α-Al<sub>2</sub>O<sub>3</sub>, yttrium–zirconium defect pair (Y<sub>Al</sub>–Zr<sub>Al</sub>), charge 0, spin 1/2, about C3 symmetry by DD-PBE0 on HSE06 geometries → integrated spin density summed over all Al sites 0.02 electrons, integrated spin density summed over all O sites 0.27 electrons, integrated spin density summed over all Y sites 0.09 electrons, integrated spin density summed over all Zr sites 0.62 electrons
monoclinic HfO<sub>2</sub> in P2<sub>1</sub>/c, aluminum–lutetium defect pair (Al<sub>Hf</sub>–Lu<sub>Hf</sub>), charge -1, spin 1/2, about C1 symmetry by PBEsol on HSE06 geometries (remark: this charge is never the stable one) → integrated spin density summed over all Al sites 0.00 electrons, integrated spin density summed over all Hf sites -0.01 electrons, integrated spin density summed over all Lu sites 0.01 electrons, integrated spin density summed over all O sites 1.00 electrons
wurtzite AlN in P63mc, interstitial N next to interstitial N, charge +1, spin 1/2, about C1 symmetry by PBEsol on HSE06 geometries → integrated spin density summed over all Al sites 0.09 electrons, integrated spin density summed over all N sites 0.91 electrons
3C-SiC in F-43m, Al on Si's site next to a vacancy of C, 3C polytype, charge 0, spin 1/2, about Cs symmetry by HSE06 hybrid DFT → integrated spin density summed over all Al sites 0.03 electrons, integrated spin density summed over all C sites 0.28 electrons, integrated spin density summed over all Si sites 0.69 electrons